{"compound": "hexagonal La2O3", "space_group": "P-3m1, trigonal", "system": "H interstitial, charge 0, spin 1/2, about D3d symmetry, nucleus: La with 7 O at 2.37 to 2.74 Å and 1 H at 2.74 Å, 2.74 Å from the atom with the most spin, mean of 6 alike", "method": "DD-PBE0 on HSE06 geometries", "remark": "this charge is never the stable one; the isotropic part lacks core polarization", "isotropic ¹³⁹La hyperfine coupling a [MHz]": -18.8, "axial ¹³⁹La hyperfine coupling b (A∥ = a + 2b) [MHz]": 0.48}
{"compound": "H2PO4⁻-assisted hydrolysis of the Si–N bond in Si(NH2)3-NHSiH3 (a silicon nitride cluster model) in aqueous solution", "system": "microsolvated by 3 extra waters, 1 mol/L etchant, associative route", "method": "ωB97M-V/SMD//B3LYP-D4", "remark": "this method missed its lab check; another path, with a much lower barrier, may be taken instead; ωB97M-V's Si-N barriers are far below those from measured etch rates", "Gibbs energy barrier at 25 °C (largest rise from the reactants or any minimum reached first) [kJ/mol]": 35.8, "log10 of the Eyring rate per bond in s⁻¹ (25 °C, 1 mol/L of etchant)": 6.5, "log10 of the second-order Eyring rate constant per bond in L mol⁻¹ s⁻¹ (25 °C, dilute limit)": 6.5}
{"compound": "cubic zinc-blende ZnO with 8.33% of the cations substituted by Cd", "system": "no applied stress, one SQS realization with cell contents Zn44Cd4O48", "method": "DFT (LDA)", "remark": "the same calculation in HSE06 missed its lab check", "calculated band gap (counting any defect levels) [eV]": 0.54}
{"compound": "amorphous In-Ga-O with In:Ga = 2:1", "system": "O atom (of a hydroxyl; neighbours Ga at 1.98 Å (which has 5 O), Ga at 2.10 Å (5 O), In at 2.14 Å (6 O); H at 1.005 Å; 1.01 Å from the defect) at interstitial H (charge +1; as a hydroxyl; nearest metals Ga at 2.5 Å, Ga at 2.6 Å, In at 2.7 Å, In at 2.8 Å and In at 2.9 Å)", "method": "DFT (r2SCAN)", "remark": "such values missed their lab check; a learned potential made the glass", "quadrupole coupling C_Q of ¹⁷O [MHz]": -4.33, "field-gradient asymmetry η": 0.35}
{"compound": "gas-phase dissociative electron attachment e⁻ + SnMe3Ph → SnMe2Ph⁻ + CH3", "method": "PBE0-D3(BJ)//ωB97X-D3(BJ)", "remark": "not checked against measurements", "thermochemical threshold energy at 0 K [eV]": 1.13}
{"compound": "monoclinic HfO2", "system": "Hf-site Ta, charge 0, spin 1/2, about C1 symmetry, nucleus: Hf with 7 O at 2.05 to 2.25 Å, 3.44 Å from the atom with the most spin", "method": "hybrid DFT (HSE06)", "net spin on the atom (in its Voronoi cell) [electrons]": 0.008, "net d spin on the atom (in its PAW sphere) [electrons]": 0.007}
{"compound": "Si on Mo's site in a stack of amorphous Al2O3 between Mo(110) electrodes", "system": "electrode plane in contact with the oxide, interface 1, first shell of 3 Al + 10 Mo, defect coverage 8.9×10¹³ cm⁻²", "method": "hybrid DFT (HSE06)", "remark": "one site in one model; includes a wider rearrangement of the stack; a hybrid's energy for a metal is a doubtful reference; not checked against measurements", "formation energy at the electrode's Fermi level (against Si and bcc Mo) [eV]": -0.78}
{"compound": "aqueous Si–N bond cleavage in Si(OH)3-NH2 (Si3N4 cluster model) by H2O with the assistance of NH3", "system": "microsolvated by 3 extra waters, 1 mol/L etchant, associative route", "method": "LC-ωPBE-D3(BJ)/SMD//B3LYP-D4", "remark": "this method missed its lab check", "Gibbs energy of the reactant complex relative to the separated reactants (25 °C) [kJ/mol]": 27.3, "Gibbs energy of the first transition state relative to the separated reactants (Si-O forms and H transfer, 25 °C) [kJ/mol]": 43.2, "Gibbs energy of the first intermediate relative to the separated reactants (adduct, 25 °C) [kJ/mol]": 13.8, "Gibbs energy of the second intermediate relative to the separated reactants (adduct, 25 °C) [kJ/mol]": -2.3, "Gibbs energy of the third transition state relative to the separated reactants (Si-N breaks, 25 °C) [kJ/mol]": 12.0, "Gibbs energy of the product complex relative to the separated reactants (25 °C) [kJ/mol]": -34.4}
{"compound": "AlH2I* → AlHI* + H* on Al/Rh-terminated RhAl(110)", "method": "harmonic transition-state theory on r2SCAN+rVV10//rev-vdW-DF2", "remark": "the same calculation in rev-vdW-DF2 missed its lab check on barriers", "log10 of the reaction probability per collision from the gas (300 °C)": 0.0}
{"compound": "polar orthorhombic (Pca21) ZrO2 with Pb on 3.12% of the cation sites and compensating vacancies on 1.56% of the O sites", "system": "stress-free, one quasi-random Zr31PbO63 cell", "method": "HSE06 on r2SCAN+rVV10 geometries", "remark": "not checked against measurements", "calculated band gap (counting any defect levels) [eV]": 4.17}
{"compound": "Ga/Ta co-substituted rutile TiO2 (1 Ga and 1 Ta per 8 f.u., each replacing one Ti)", "system": "lowest-energy configuration found, relaxed to zero stress, space group Cm, parent rutile axes with a ≤ b", "method": "r2SCAN+rVV10", "remark": "this method missed its lab check; the cell is polar, so this may be a frozen ferroelectric's response; undoped rutile TiO2 comes out much too soft", "soft-mode frequency along a [cm-1]": 69, "soft-mode frequency along b [cm-1]": 69, "soft-mode frequency along c [cm-1]": 106, "soft-mode share of the ionic permittivity along a": 0.16, "soft-mode share of the ionic permittivity along b": 0.16, "soft-mode share of the ionic permittivity along c": 0.12}
{"compound": "dried a-SiO2 slab with a free OH coverage of 1.4 nm⁻² and strained Si exposed at the surface", "system": "C atom (in C8H11O2Si; bonded to 3 H and O; one of 2 alike) of reacted SiPh(OMe)3 (split into C8H11O2Si (on O) and CH3O (on Si)), coverage = 0.69/nm2", "method": "HSE06 ΔSCF on r2SCAN+rVV10 geometries", "remark": "not checked against measurements; one small patch, and a learned potential made the glass; the surface is metastable, as it has a lower form; other products may be lower", "core-level C 1s binding-energy shift (relative to C bonded to 3 H and O in gaseous SiPh(OMe)3) [eV]": -0.86}